Computed values

In4Se3S2 in C2/m, Ge substituting for In (next to 3 S and 3 Se), 1 in 12
functional: DFT (PBEsol)
electronic DOS in a window of about ±0.4 eV centered on the Fermi energy: 0.236 states/eV per atom

NbNiTe5 in Cmcm, sheet, 1 layer
functional: BEEF-vdW
electron work function: 5.0 eV

NaScP2S6 in Fdd2, I substituting for S (site 2 of 3), 1 in 24
functional: hybrid DFT (HSE06)
remark: doubtful: a label or description may not fit the structure that was computed
avg. dopant–NN distance: 2.882 angstrom

Rb4KH5 in R-3m
functional: DFT (PBEsol)
remark: doubtful
effective mass of electrons: 0.47 mₑ

Y4GaAsS2 in P2/m, neutral As vacancy, 32-atom cell, from the pure elements
functional: DFT (PBEsol)
formation energy E_f: 3.3 eV

Zr4GaPN2 in P-6m2, (11-20) surface plane, 8.3 Å film
functional: BEEF-vdW
electron work function: 3.4 eV

HfZrSn in Pnma, (001) surface, 13.6 Å film
functional: GAM
calculated Eg: 0.0 eV

CuInSn in P42/mmc
functional: MACE-MPA-0 (machine-learned potential)
c44: 13.01 GPa
isotropic Poisson ratio (VRH): 0.371
longitudinal wave velocity of the polycrystalline aggregate: 3.280 km s⁻¹
transverse acoustic velocity vT in polycrystalline form: 1.487 km s⁻¹
ΘD (elastic): 176.6 K